Calculated properties

[HISS] Sn-for-In substitution in the near-interface region of an a-Al₂O₃/bixbyite In₂O₃(001) stack, located in bixbyite-type In₂O₃ at a distance of 3.7 Å from interface 1 (remark: one site in one model; shallow levels aren't counted): stable charge across the gap of bixbyite In2O3 = 1 e